Computed values

cyclo[CH2CH2CH2CHCH] adsorbed on Al/Co-terminated CoAl(110) by optB88-vdW//rev-vdW-DF2 (remark: the same calculation in rev-vdW-DF2 missed its lab check on binding energies) → harmonic free energy of adsorption at 10 Pa (200 °C) 0.07 eV, harmonic free energy of adsorption at 10 Pa (300 °C) 0.35 eV, harmonic free energy of adsorption at 10 Pa (400 °C) 0.63 eV